DFT results

## yttrium tetraboride (YB₄) [P4/mbm, #127], Al dopant on a B site (site 1 of 3), sublattice concentration 1/32
r2SCAN meta-GGA results
electronic density of states near the Fermi level (within about 0.4 eV): 0.122 states/eV per atom

## Cu₃AsSe₄ [Pmn2₁, #31]
DFT (PBEsol) results
electronic density of states near the Fermi level (within about 0.4 eV): 0.391 states/eV per atom

## Sn₄NbS₈Se₂ [P-3m1, #164], Sb dopant on a Sn site (next to 3 S and 3 Se), sublattice concentration 1/16
rVV10 results
electronic density of states near the Fermi level (within about 0.4 eV): 0.256 states/eV per atom

## CoIrTiSc [F-43m, #216], Nb dopant on a Ti site, sublattice concentration 1/8
DFT (PBEsol) results
electronic density of states near the Fermi level (within about 0.4 eV): 0.717 states/eV per atom
spin polarization P close to the Fermi level: 15.74 %
net magnetic moment of the simulation cell (spin only): 8.217 Bohr magnetons
maximum atom-resolved spin moment: 1.075 Bohr magnetons

## Nb2MoRu [Fm-3m], Pb substituting for Mo, 1 in 8
rev-vdW-DF2 results
electronic density of states near the Fermi level (within about 0.4 eV): 0.654 states/eV per atom

## Be7FeCu8 [Cmmm], middle pair
HSE06 hybrid DFT results
electronic density of states near the Fermi level (within about 0.4 eV): 0.225 states/eV per atom
spin polarization P close to the Fermi level: -5.97 %
net magnetic moment of the simulation cell (spin only): 6.377 Bohr magnetons
maximum atom-resolved spin moment: 3.237 Bohr magnetons

## Ni₂HfB₂ [I4/mmm, #139], Zr dopant on a Hf site, sublattice concentration 1/5
r2SCAN+SOC results
electronic density of states near the Fermi level (within about 0.4 eV): 0.515 states/eV per atom

## Al₈Mo₃ [C2/m, #12], Ag dopant on an Al site (site 4 of 4), sublattice concentration 1/24
optB88-vdW results
electronic density of states near the Fermi level (within about 0.4 eV): 0.331 states/eV per atom

## Sn₃Rh₂RuMg₃ [P-62m, #189], neutral Sn on the Mg site, 27-atom host supercell
HSE06 hybrid DFT results
electronic density of states near the Fermi level (within about 0.4 eV): 0.327 states/eV per atom

## Al₇Cu₃Ni₄ [Amm2, #38]
DFT-LDA results
electronic density of states near the Fermi level (within about 0.4 eV): 0.271 states/eV per atom

## AlYLa₁₄ [P4/mmm, #123], neutral Al on the La site (site 1 of 5), 32-atom host supercell
r2SCAN+rVV10 results
electronic density of states near the Fermi level (within about 0.4 eV): 1.395 states/eV per atom

## Ni₂Pt₃Fe₄ [C2/m, #12]
BEEF-vdW results
electronic density of states near the Fermi level (within about 0.4 eV): 0.805 states/eV per atom
spin polarization P close to the Fermi level: -44.55 %
maximum atom-resolved spin moment: 2.825 Bohr magnetons

## Bi₂CuZnPd₁₀ [I4/mmm, #139]
r2SCAN meta-GGA results
electronic density of states near the Fermi level (within about 0.4 eV): 0.628 states/eV per atom
mixing enthalpy with respect to P4/mmm Pd₅ZnBi and P4/mmm Pd₅CuBi: 3.220 meV per atom

## RbCu4Se3 [P4/mmm], Cd substituting for Cu, 1 in 16
vdW-DF3-opt2 results
electronic density of states near the Fermi level (within about 0.4 eV): 0.396 states/eV per atom

## PbInHf₆ [P-6m2, #187]
r2SCAN meta-GGA results
electronic density of states near the Fermi level (within about 0.4 eV): 0.692 states/eV per atom
shear modulus (VRH average): 43.35 GPa
VRH Young's modulus: 115.5 GPa
ν_VRH: 0.333
polycrystalline longitudinal elastic wave velocity vl: 3.608 km/s
vt (polycrystal): 1.807 km/s

## V₁₀Si₆C [P-31m, #162], Ta dopant on a vanadium site (site 3 of 3), sublattice concentration 1/20
DFT (PBEsol) results
electronic density of states near the Fermi level (within about 0.4 eV): 0.681 states/eV per atom